Calculated properties

r2SCAN predicts that tetragonal Pt9CoZr2 (No. 123) has a log-log slope of magnetic moment versus volume of 0.43 and a bulk modulus of 238 GPa.